DFT results

crystal & space group & system & theory & remark & compression modulus [GPa] \\
\hline
PbCd$_4$Se$_5$ & I-4 & - & r²SCAN & - & 47 \\
CrFeRhGe & F-43m & - & MACE-MPA-0 (machine-learned potential) & doubtful: the cell is unstable against strain in DFT & 169 \\
RhCu$_5$ & P2/m & - & MACE-MPA-0 (machine-learned potential) & - & 148 \\
L21 TiFe$_2$Sn & - & - & r²SCAN & - & 205 \\
ordered PdS$_{0.5}$Se$_{0.5}$ & P-4m2 & - & SevenNet-0 (machine-learned potential) & - & 85 \\
RhSn$_2$ & Fm-3m & - & vdW-DF-C09 & - & 108 \\
lutetium scandium oxide & R3c & - & MACE-MPA-0 (machine-learned potential) & - & 162 \\
ordered In$_{0.5}$Ga$_{0.5}$F$_3$ & R-3 & - & GGA-PBEsol & - & 28 \\
Zn2Hf7O16 & R-3 & - & SevenNet-0 (machine-learned potential) & - & 182 \\
Nb$_4$Co$_3$ & P6/mmm & - & HSE & - & 229 \\
MgNi5Sn & P4/mmm & on the lattice of MgPd5Sn & PET-OMat-S (machine-learned potential) & - & 27 \\
Ba$_2$MgSe$_2$F$_2$ & P-4m2 & keeping the Ba$_2$CdSe$_2$F$_2$ lattice & SevenNet-0+D3(BJ) (machine-learned potential) & - & 45 \\
Pt$_2$In$_3$ & P-3m1 & - & GGA-PBEsol & - & 129 \\
Ir$_2$ZnGa & Fm-3m & - & PET-MAD-S 1.6 (machine-learned potential) & - & 222 \\
C$_3$H$_9$Br$_2$IO & C2/c & - & GGA-PBEsol & - & 6 \\
TiCo$_2$Ge & P4$_2$/mmc & - & PET-OMat-S (machine-learned potential) & - & 155 \\